First-principles data

| crystal | space group | system | observed | functional | remark | result |
|---|---|---|---|---|---|---|
| Pd7Zn | Fm-3m | - | - | DFT-HSE06 | - | density of states within about 0.2 eV of the Fermi energy 1.057 states/eV per atom |
| Ti2ZrS4Se2 | P3m1 | on the lattice of Hf2ZrS4Se2 | - | r²SCAN+D3(BJ) | - | nearest-neighbor distance averaged over all atoms 2.532 Å; avg. NN distance at the Ti site (6 neighbors) 2.512 Å |
| Al8CdCaO14 | No. 5 | -0.75% axial strain in the [010] direction | - | DFT-PBEsol | without LO-TO splitting | ω_max(Γ) 913 cm⁻¹ |
| PdLaAs | No. 109 | - | - | SevenNet-l3i5 (machine-learned potential) | - | E_f -1.26 eV atom⁻¹ |
| NbAlMgSrO6 | No. 216 | - | - | DFT-r2SCAN | - | conduction-band effective mass 0.41 m0 |
| Sc2NbAlC | P4/mmm | - | - | DFT-HSE06 | - | density of states within about 0.2 eV of the Fermi energy 0.440 states/eV per atom |
| Mg2CdTeO6 | R3 | - | - | DFT-HSE06 | doubtful: it includes the strain energy of another functional's geometry | E_f -1.81 eV atom⁻¹ |
| rhombohedral BaTiO3 | R3m | -1.6% uniaxial strain along [1-100] | unstrained BaTiO3 (tetragonal, P4mm): band gap = 3.2 eV (approximate) | DFT-HSE06 | - | calculated band gap 3.66 eV |
| BiZnCsF6 | No. 149 | (10-10)-plane biaxial strain: -1% | - | DFT-HSE06 | - | calculated band gap 5.89 eV |
| lonsdaleite germanium | - | shear strain of +1.5% between the [0001] and [11-20] directions | - | GFN1-xTB (tight binding) | - | calculated band gap 0.00 eV |
| NiZnSn2O6 | R3 | - | - | DFT-r2SCAN | - | conduction-band effective mass 0.25 m0 |
| Ga4Al2P3As3 | P-4m2 | +4.5% uniaxial strain along [100] | - | DFT-r2SCAN | - | min. optical phonon freq. at Γ (imag. as negative) 62.24 cm⁻¹; mean clamped-ion dielectric constant 9.674; orientationally averaged refractive index in the long-wavelength limit 3.110 |
| Al2AgPt2Zr3Mg | No. 38 | - | - | PET-OMat-S (machine-learned potential) | - | min. optical phonon freq. at Γ (imag. as negative) 89.59 cm⁻¹ |
| PtRu | No. 221 | - | - | DFT-PBEsol | - | mean atomic volume 14.5 A^3/atom |
| ZrSi2 | Cmcm | -3% biaxial strain in the (001) plane, other dimensions held | - | DFT-PBEsol | - | min. optical phonon freq. at Γ (imag. as negative) 175.3 cm⁻¹ |
| C15 LaCo2 | Fd-3m | - | - | PBEsol+SOC | - | density of states within about 0.2 eV of the Fermi energy 1.347 states/eV per atom; largest local spin magnetic moment μ_spin 0.763 μ_B; maximum absolute m_orb over all atomic sites 0.066 μ_B |
| Ca2CoPtN | P4/mmm | - | - | DFT-r2SCAN | - | density of states within about 0.2 eV of the Fermi energy 0.404 states/eV per atom; G_H 48.38 GPa; Young's modulus E in the Hill approximation 124.5 GPa; elastic constant C11 152.8 GPa; elastic constant C12 36.79 GPa; elastic constant C13 53.48 GPa |
| Al2Ga3N4P | No. 160 | (10-10)-plane biaxial strain: +0.5% | - | DFT-PBEsol | - | density of states within about 0.2 eV of the Fermi energy 0.068 states/eV per atom; E(ε) − E(0) 0.636 meV per atom; average in-plane stress (tensile positive) 1.621 GPa |
| SrV2O6 | C2/m | - | - | r²SCAN+D3(BJ) | - | E_f -2.80 eV atom⁻¹ |
| CsPN2 | Fd-3m | - | - | MACE-MPA-0 (machine-learned potential) | - | G_H 119.6 GPa; Young's modulus E in the Hill approximation 279.5 GPa; elastic constant C11 254.5 GPa; elastic constant C12 83.42 GPa; elastic constant C44 149.8 GPa; ν (Hill average) 0.168 |
| RhRu5MoW | No. 38 | - | - | SevenNet-0 (machine-learned potential) | - | min. optical phonon freq. at Γ (imag. as negative) 33.06 cm⁻¹ |
| InLu2 | No. 194 | - | - | DFT-r2SCAN | - | density of states within about 0.2 eV of the Fermi energy 1.022 states/eV per atom; free-carrier plasma energy averaged over all directions 3.521 eV; in-plane Drude plasma frequency 2.997 eV; Drude plasma frequency for light polarized along c 4.386 eV; product of resistivity and electron mean free path, averaged over directions 15.37 10⁻¹⁶ Ω m²; ab-plane ρ × λ 20.61 10⁻¹⁶ Ω m² |
| HgMn5S2Te4 | No. 156 | constrained to the Cd5HgS2Te4 lattice | - | DFT-r2SCAN | - | net spin moment 2.08 μB/atom |
| scandium oxysulfide | No. 164 | (0001)-plane biaxial strain: -1.5% | - | WC | - | E(ε) − E(0) 5.355 meV per atom; average in-plane stress (tensile positive) -4.416 GPa |
| Mg5SSeTe3 | No. 160 | [0001] axis strained by +1.6%, remaining dimensions unchanged | - | DFT-HSE06 | - | calculated minimum direct band gap 2.424 eV |
| hafnium silicate | No. 141 | [110] axis strained by -3%, remaining dimensions unchanged | unstrained HfSiO4 (amorphous): band gap = 6.0 eV | DFT-r2SCAN | - | calculated band gap 6.11 eV |
| W3RuO8 | No. 71 | - | - | DFT-r2SCAN | doubtful: the cell and its end members may not have kept one structure | mixing enthalpy with respect to P42/mnm RuO2 and P42/mnm WO2 -81.66 meV per atom |
| CaRbSbI6 | No. 149 | - | - | r²SCAN+D4 | - | mean atomic volume 47.1 A^3/atom |
| Ga2Zn2Y | No. 139 | external pressure of 1.5 GPa | - | DFT-r2SCAN | - | density of states within about 0.2 eV of the Fermi energy 0.234 states/eV per atom |
| Al2GaP2N | No. 44 | - | - | DFT-HSE06 | - | mean atomic volume 16.7 A^3/atom |
| zinc germanium nitride | No. 166 | - | - | DFT-r2SCAN | doubtful | κ_L along the c axis at room temperature 4.384 W/(m·K) |
| ordered BaTe0.75S0.25 | No. 221 | - | - | r²SCAN+D3(BJ) | - | calculated band gap 2.05 eV |